Simulation summary

Calculations on a freestanding (-101)-oriented monoclinic ZrO2 (P21/c) thin film with a thickness of 16 cation layers (clean slab) with r²SCAN+rVV10 (remark: this method missed its lab check) yield a relative change in interlayer spacing from the bulk value for cation layers 1 and 2 (layer 1 at the surface, mean of the two faces) of -12.3 %, a relative change in interlayer spacing from the bulk value for cation layers 2 and 3 (layer 1 at the surface, mean of the two faces) of -6.0 %, a relative change in interlayer spacing from the bulk value for cation layers 3 and 4 (layer 1 at the surface, mean of the two faces) of 1.8 %, a relative change in interlayer spacing from the bulk value for cation layers 4 and 5 (layer 1 at the surface, mean of the two faces) of -1.7 %, a relative change in interlayer spacing from the bulk value for cation layers 5 and 6 (layer 1 at the surface, mean of the two faces) of -0.4 % and a relative change in interlayer spacing from the bulk value for cation layers 6 and 7 (layer 1 at the surface, mean of the two faces) of 0.1 %. With r²SCAN+rVV10, we obtain for the reaction N-AlMe(OiPr)* + H → N-AlMe(OCMe2)* + H2 (hydrogen abstraction by a radical; following N-H* + AlMe2(OiPr) → N-AlMe(OiPr)* + CH4; the grafted Al is bonded to one N and one NH2 of the surface) on AlN(10-10), with one NH2 on each top Al and one H on each top N (0.93 nm² cell) (remark: not checked against measurements) an overall reaction energy, from separated reactants to separated products of -0.65 eV, a reaction energy excluding product desorption (separated reactants to adsorbed products) of -0.72 eV and an E_des (product) of 0.07 eV. Calculations on the gas-phase dissociative electron attachment e⁻ + BMe2(OAc) → BMe2 + OAc⁻ with r²SCAN-D4//ωB97X-D3(BJ) (remark: not checked against measurements) yield a thermochemical onset at 0 K of 2.36 eV. With transition-state theory on rev-vdW-DF2//r²SCAN+rVV10, we obtain for tetrakis(dimethylamido)hafnium adsorbed on a full inhibitor layer of 2,2,6,6-tetramethyl-3,5-heptanedione (enol) (bound by Hthd → C11H19O2* + ½ H2; 1.9 per nm²) on Ru (0001), bare (at a gas pressure of 10 Pa, in a 1.57 nm² simulation cell) (remark: not checked against measurements; with estimated vibrations) a log10 of the equilibrium fractional coverage by the intact molecule at 250 °C, ignoring reactions of -10.7. Calculations on an isolated neutral O–Fe atom pair (collision treated classically, repulsive wall only, lowest state found, as a function of relative translational energy) with scalar-relativistic LDA (remark: not checked against measurements) yield a momentum-transport cross section for collisions at 100 eV of 1.90 Å², a momentum-transport cross section for collisions at 300 eV of 1.14 Å², a momentum-transport cross section for collisions at 1000 eV of 0.582 Å² and a momentum-transport cross section for collisions at 3000 eV of 0.251 Å². With r²SCAN+rVV10, we obtain for the reaction Mo(CO)6* → Mo(CO)6(g) at the added Mo atom (originally bonded to 4 Mo) on Mo(110) (one adatom) (1.75 nm² supercell) (remark: not checked against measurements; a state may be metastable) an E_des of the etch product of 5.39 eV. With r²SCAN on HSE06 geometries, we obtain for B on C's site next to interstitial H in 4H-SiC (P63mc) (4H polytype, charge -1, spin 1/2, on the quasi-cubic site of C, about Cs symmetry, nucleus: B with 1 H at 1.31 Å and 4 Si at 1.93 to 1.99 Å, part of the defect, 1.31 Å from the atom with the most spin) (remark: this charge is never the stable one; rough, as it's sensitive to the k-mesh; in a test radical the isotropic part was over 25% off the all-electron value) an isotropic ¹¹B hyperfine coupling constant of 19.9 MHz and a ¹¹B anisotropic hyperfine constant b (A∥ = a + 2b) of 2.97 MHz. With ωB97M-V//ωB97X-D3(BJ), we obtain for the gas-phase dissociative electron attachment e⁻ + APTES → CH3CH2OSi(O)(OCH2CH3)CH2CH2CH2NH2⁻ + C2H5 (parent molecule: (3-aminopropyl)triethoxysilane) (remark: not checked against measurements) a thermochemical onset at 0 K of 0.45 eV. With scalar-relativistic MP2, we obtain for a system of two uncharged Co atoms in free space (lowest electronic state found, relative to the separated-atom limit) (remark: not checked against measurements; far from CCSD(T), as second order isn't enough) an interaction energy at a separation of 1.1 Å of 32.32 eV, an interaction energy at a separation of 1.2 Å of 15.79 eV, an interaction energy at a separation of 1.3 Å of 5.874 eV, an interaction energy at a separation of 1.4 Å of 0.367 eV, an interaction energy at a separation of 1.5 Å of -2.810 eV and an interaction energy at a separation of 1.6 Å of -1.114 eV. Calculations on CH2C(ads) → CH2(ads) + C(ads) on Co(0001) with harmonic transition-state theory on rev-vdW-DF2 (remark: this method missed its lab check on barriers) yield a log10 kf(200 °C) in s⁻¹ of -1.7, a log10 kf(300 °C) in s⁻¹ of 0.9, a log10 kf(400 °C) in s⁻¹ of 2.7 and a log10(k_rev/s⁻¹) at 300 °C, per site at unit coverages of 5.9. With PBEsol, we obtain for the band of the C-C stretch of CH bonded to two C and Hf (mixed with the skeletal bend at HfH bonded to five C, N and O; the lower in wavenumber of 2 such; one mode per cell) at the reacting site after the step O-Hf(C5H5)(NMe2)2* → O-HfH(C5H5)(NMe2)* + MeN=CH2 (earlier: HfCp(NMe2)3 binds at O-H and loses NMe2 as HNMe2) on α-cristobalite SiO2(101) with 4.9 single silanols per nm² (1.6 nm² cell) (remark: the product may have lower forms) a mean internuclear distance r of the bonds taking part in the stretch of 1.419 Å. With PBE0-D3(BJ)//ωB97X-D3(BJ), we obtain for the gas-phase dissociation Si(O)HMe → SiHMe + O (remark: not checked against measurements) a ΔE_diss(0 K) of 6.35 eV.